reaction 22 HfSi(s) + Hf(N(CH3)2)4(g) → 11 HfSi2(s) + 8 HfC(s) + 4 HfN(s) + 12 H2(g) | optB88-vdW//rev-vdW-DF2 (remark: this method missed its lab check, putting depositions too far uphill) | electronic reaction energy -9.53 eV | reaction free energy with each gas at 1 bar (200 °C) -18.18 eV | reaction free energy with each gas at 1 bar (300 °C) -19.36 eV | reaction free energy with each gas at 1 bar (400 °C) -20.61 eV
hydroxylated monoclinic HfO₂(-111) surface bearing 2.3 terminal OH and 2.3 bridging OH per nm², reaction O-TiCl3* + H2O → O-TiCl2(OH)* + HCl (co-reactant's ligand exchange; following O-H* + TiCl4 → O-TiCl3* + HCl; the grafted Ti is bonded to two O of the surface), 1.31 nm² supercell | r²SCAN+rVV10 | length of the new Ti-O bond in the product 1.80 Å
(101)-oriented alpha-cristobalite SiO₂ with 4.9 Q3 Si-OH surface sites per nm², band of the torsion of OH bonded to Si (mixed with the Si-O stretch of OH bonded to Hf and Si; one mode per cell) at the reacting site after the step O-Hf(OMe)3* → O-HfH(OMe)2* + H2C=O (earlier: Hf(OMe)4 monomer binds at O-H and loses OMe as MeOH), cell area 1.6 nm² | DFT (PBEsol) (remark: not checked against measurements; another conformer than in r2SCAN+rVV10; the product may have lower forms) | infrared intensity (per cell, field normal to the surface) 1.7 km/mol
CO adlayer on Al-terminated D0₂₃ ZrAl₃(110), surface cell area 1.47 nm² | RPBE//rev-vdW-DF2 (remark: not checked against measurements) | mean adsorption energy per adsorbate (negative if bound) (12.2 per nm²) -0.21 eV
AlN(10-10), with one F on each top Al and one H on each top N, surface Al atom (bonded to 3 N, and to Cl of the adsorbate; 1.5 Å below the adsorbate-free surface's top heavy atom) beside reacted SiH2Cl2 (split into ClFH2Si (with F from the slab, with no bond to the surface) and Cl (on Al)), surface coverage 1.08 nm⁻² | PBEsol ΔSCF on r²SCAN+rVV10 geometries (remark: its lab check passed, but had no case like this; other products may be lower) | core-level Al 2p3/2 binding-energy shift (relative to the substrate's own line) 0.34 eV
diamond cubic Si (Fd-3m), Au on Si's site next to interstitial Li, charge +1, spin 3/2, about C3v symmetry, nucleus: Si with 3 Si at 2.34 Å and 1 Au at 2.42 Å, 2.42 Å from the atom with the most spin | DD-PBE0 on HSE06 geometries (remark: the ground state is unsure) | net spin on the atom (in its Voronoi cell) 0.241 electrons
F_O in amorphous In-Zn oxide (In:Zn = 5:1), oxygen position formerly bound to zinc (2.07 Å) and indium (2.16, 2.19, 2.33 Å), electron chemical potential at the CBM, atomic references ½F₂ and ½O₂ | DD-PBE0 (remark: a learned potential made the glass; not checked against measurements; one site in one model; includes a lasting rearrangement of the glass) | formation energy (charge +1) -1.35 eV
gaseous S(NHMe)(NEtMe), name: (ethylmethylamido)(methylamido)sulfur | ωB97X-D3(BJ) | S-N distance (center to ligand) 1.674 Å | N-S-N angle 110 degrees
wurtzite gallium nitride, Ga-site Zn paired with a Ga vacancy defect (Zn(Ga)–Vac(Ga)), charge -1, spin 3/2, about C1 symmetry, nucleus: Ga with 4 N at 1.90 to 1.97 Å, 1.9 Å from the atom with the most spin | DD-PBE0 on HSE06 geometries (remark: the isotropic part lacks core polarization) | isotropic ⁶⁹Ga hyperfine coupling a -34.3 MHz | axial ⁶⁹Ga hyperfine coupling b (A∥ = a + 2b) 0.50 MHz
interstitial H near the interface of ZrO₂/SiO₂ on Si(001), a-ZrO₂ region, 1.6 Å from interface 3 (second interface of SiO₂ with ZrO₂), 1×O at q = +1, 2×Zr at q = -1 | r2SCAN meta-GGA (remark: one site in one model; shallow levels aren't counted; its depth differs with its charge) | stable charge with the Fermi level at the VBM of Si 1 e | stable charge with the Fermi level at the CBM of Si -1 e
amorphous In-Ga-Zn oxide (In:Ga:Zn = 2:1:3), O atom (neighbours Ga at 1.82 Å (which has 4 O), Zn at 1.99 Å (4 O), Zn at 2.04 Å (5 O), Zn at 2.23 Å (5 O)), defect-free, quenched sample 5 | r²SCAN ΔSCF (remark: not checked against measurements; a learned potential made the glass) | core-level O 1s binding-energy shift (relative to its element's mean in the defect-free film) 0.29 eV
β-Si3N4 (P63/m), interstitial Ir, charge +1, spin 1, about S6 symmetry, nucleus: Si with 4 N at 1.72 to 1.76 Å, 3.47 Å from the atom with the most spin, mean of 6 alike | HSE06 hybrid DFT | net spin on the atom (in its Voronoi cell) 0.002 electrons | net d spin on the atom (in its PAW sphere) 0.001 electrons